An O atom (bonded to 2 Ga and 1 Zn; 3.24 Å from the defect) at an O vacancy holding one H (charge +1; as H on metal; the missing O was bonded to 3 Ga; nearest metals Ga at 1.7 Å, Ga at 2.7 Å, Ga at 2.8 Å, Ga at 3.1 Å and Ga at 3.4 Å) in amorphous Ga-Zn oxide (Ga:Zn = 5:1) was studied in LAK on r2SCAN geometries (remark: such values missed their lab check; a learned potential made the glass), where its C_Q (e²qQ/h) of ¹⁷O equals 4.16 MHz.
Within LAK on r2SCAN geometries, an O atom (bonded to 3 In; to 4 In without the defect; 3.81 Å from the defect) at interstitial H (charge +1; as a hydroxyl; nearest metals In at 2.3 Å, In at 2.6 Å, In at 2.7 Å, In at 2.9 Å and In at 3.3 Å) in amorphous In-Ga-Zn oxide (In:Ga:Zn = 3:1:1) (remark: such values missed their lab check; a learned potential made the glass; includes a lasting rearrangement of the glass) is found to have a C_Q (e²qQ/h) of ¹⁷O of 3.54 MHz.
An O atom (bonded to 2 In and 2 Zn; 2.88 Å from the defect) at interstitial H (charge -1; as a hydroxyl; nearest metals Zn at 2.4 Å, Zn at 2.5 Å, Zn at 2.5 Å, Zn at 2.6 Å and In at 3.0 Å) in amorphous In-Zn oxide (In:Zn = 2:1) was studied in LAK on r2SCAN geometries (remark: such values missed their lab check; a learned potential made the glass; it may ionize in a larger cell; metals trap two of the electrons, and in HSE06 such forms are almost never as stable as charge +1), where its C_Q (e²qQ/h) of ¹⁷O equals -2.33 MHz.
Within HSE06 on r2SCAN geometries, an O atom (of a hydroxyl; neighbours Zn at 1.94 Å (which has 4 O), Zn at 2.08 Å (4 O), Zn at 2.26 Å (5 O); H at 0.996 Å; 1.0 Å from the defect) at interstitial H (charge -1; as a hydroxyl; nearest metals Zn at 2.3 Å, Zn at 2.3 Å, Zn at 2.5 Å, Zn at 2.6 Å and Zn at 2.8 Å) in amorphous In-Ga-Zn oxide (In:Ga:Zn = 2:1:3) (remark: such values missed their lab check; a learned potential made the glass; metals trap two of the electrons, and in HSE06 such forms are almost never as stable as charge +1; includes a lasting rearrangement of the glass; the sign means little, as η is near 1) is found to have a C_Q (e²qQ/h) of ¹⁷O of 4.00 MHz and a quadrupolar asymmetry parameter ηQ of 0.97.
Within HSE06 on r2SCAN geometries, an O atom (bonded to 3 In and 1 Ga; 3.31 Å from the defect) at interstitial H (charge -1; as a hydroxyl; nearest metals In at 2.6 Å, Ga at 2.7 Å, In at 2.8 Å, Ga at 2.8 Å and In at 2.8 Å) in amorphous indium gallium zinc oxide with an atomic ratio of In:Ga:Zn = 2:2:1 (remark: such values missed their lab check; a learned potential made the glass; metals trap two of the electrons, and in HSE06 such forms are almost never as stable as charge +1; includes a lasting rearrangement of the glass) is found to have a C_Q (e²qQ/h) of ¹⁷O of 2.61 MHz.
Within r2SCAN meta-GGA, an O atom (bonded to 3 Ga; 2.70 Å from the defect) at an O vacancy holding one H (charge +1; as H on metal; the missing O was bonded to 2 Ga and 1 Zn; nearest metals Ga at 1.8 Å, Zn at 2.1 Å, Ga at 2.7 Å, Ga at 3.6 Å and Ga at 3.6 Å) in amorphous gallium-zinc oxide (2:1 Ga:Zn) (remark: such values missed their lab check; a learned potential made the glass) is found to have a C_Q (e²qQ/h) of ¹⁷O of 6.30 MHz and a quadrupolar asymmetry parameter ηQ of 0.16.
An O atom (bonded to 1 Ga and 2 Zn; 3.38 Å from the defect) at an O vacancy (charge 0; the missing O was bonded to 3 Ga; nearest metals Ga at 1.4 Å, Ga at 1.7 Å, Ga at 2.4 Å, Zn at 3.4 Å and Zn at 3.7 Å) in amorphous gallium-zinc oxide (1:2 Ga:Zn) was studied in HSE06 on r2SCAN geometries (remark: such values missed their lab check; a learned potential made the glass; includes a lasting rearrangement of the glass), where its C_Q (e²qQ/h) of ¹⁷O equals 4.95 MHz.
An O atom (bonded to 3 Ga; 2.80 Å from the defect) at an O vacancy holding one H (charge -1; as H on metal; the missing O was bonded to 1 Ga and 3 Zn; nearest metals Ga at 1.8 Å, Zn at 2.6 Å, Zn at 2.6 Å, Zn at 2.7 Å and Ga at 2.8 Å) in amorphous gallium-zinc oxide (1:1 Ga:Zn) was studied in HSE06 on r2SCAN geometries (remark: such values missed their lab check; a learned potential made the glass; metals trap two of the electrons; includes a lasting rearrangement of the glass), where its C_Q (e²qQ/h) of ¹⁷O equals 6.05 MHz.
Within LAK on r2SCAN geometries, an O atom (bonded to 1 In and 2 Ga; 3.68 Å from the defect) at interstitial H (charge -1; as a hydroxyl; nearest metals Ga at 2.2 Å, Ga at 2.7 Å, Ga at 2.7 Å, Ga at 2.8 Å and In at 3.0 Å) in amorphous indium gallium zinc oxide with an atomic ratio of In:Ga:Zn = 1:4:1 (remark: such values missed their lab check; a learned potential made the glass; metals trap two of the electrons, and in HSE06 such forms are almost never as stable as charge +1; includes a lasting rearrangement of the glass) is found to have a C_Q (e²qQ/h) of ¹⁷O of 4.87 MHz.
An O atom (bonded to 1 In, 2 Ga and 1 Zn; 2.61 Å from the defect) at an O vacancy holding one H (charge +1; as H on metal; the missing O was bonded to 2 In, 1 Ga and 1 Zn; nearest metals Ga at 2.1 Å, In at 2.2 Å, Zn at 2.3 Å, In at 2.9 Å and Ga at 3.5 Å) in amorphous In-Ga-Zn oxide (In:Ga:Zn = 2:3:1) was studied in LAK on r2SCAN geometries (remark: such values missed their lab check; a learned potential made the glass), where its C_Q (e²qQ/h) of ¹⁷O equals -2.55 MHz.
Within r2SCAN with semicore states, an O atom (bonded to 1 In and 2 Ga at 1.88 to 2.17 Å) in amorphous indium-gallium oxide (1:1 In:Ga) (undefected host, quenched structure no. 6) (remark: such values missed their lab check; a learned potential made the glass) is found to have a C_Q (e²qQ/h) of ¹⁷O of 3.08 MHz.
An O atom (bonded to 2 In and 2 Zn; 2.77 Å from the defect) at an O vacancy holding two H (charge 0; as two H on metals; the missing O was bonded to 1 In and 3 Zn; nearest metals Zn at 1.9 Å, Zn at 2.0 Å, In at 2.1 Å, Zn at 2.7 Å and Zn at 2.9 Å) in amorphous indium-zinc oxide (1:2 In:Zn) was studied in r2SCAN meta-GGA (remark: such values missed their lab check; a learned potential made the glass; the sign means little, as η is near 1), where its C_Q (e²qQ/h) of ¹⁷O equals 2.78 MHz and its quadrupolar asymmetry parameter ηQ equals 0.98.
An O atom (bonded to 3 In and 1 Ga; 3.98 Å from the defect) at an O vacancy with one H 6.8 Å away (charge +1; as H on metal; the missing O was bonded to 2 In, 1 Ga and 1 Zn; the metals nearest to the vacant site are Zn at 1.9 Å, In at 1.9 Å, Ga at 2.3 Å, In at 2.5 Å and In at 3.4 Å) in amorphous In-Ga-Zn oxide (In:Ga:Zn = 3:2:1) was studied in r2SCAN meta-GGA (remark: such values missed their lab check; a learned potential made the glass; includes a lasting rearrangement of the glass), where its C_Q (e²qQ/h) of ¹⁷O equals 2.10 MHz and its quadrupolar asymmetry parameter ηQ equals 0.09.
Within r2SCAN with semicore states, an O atom (bonded to 4 Zn at 1.94 to 2.16 Å) in amorphous gallium-zinc oxide (1:5 Ga:Zn) (undefected host, quenched structure no. 7) (remark: such values missed their lab check; a learned potential made the glass) is found to have a C_Q (e²qQ/h) of ¹⁷O of 2.53 MHz.
Within HSE06 on r2SCAN geometries, an O atom (bonded to 2 In and 1 Ga; 3.81 Å from the defect) at interstitial H (charge +1; as a hydroxyl; nearest metals Ga at 2.5 Å, In at 2.6 Å, Ga at 2.7 Å, Ga at 2.8 Å and In at 3.2 Å) in amorphous indium-gallium oxide (1:2 In:Ga) (remark: such values missed their lab check; a learned potential made the glass) is found to have a C_Q (e²qQ/h) of ¹⁷O of -3.80 MHz.
An O atom (bonded to 1 In and 3 Zn; 3.13 Å from the defect) at interstitial H (charge +1; as a hydroxyl; nearest metals Zn at 2.4 Å, Zn at 2.4 Å, Zn at 2.5 Å, Zn at 2.5 Å and In at 3.0 Å) in amorphous In-Zn oxide (In:Zn = 1:3) was studied in r2SCAN meta-GGA (remark: such values missed their lab check; a learned potential made the glass; includes a lasting rearrangement of the glass), where its C_Q (e²qQ/h) of ¹⁷O equals -1.46 MHz and its quadrupolar asymmetry parameter ηQ equals 0.52.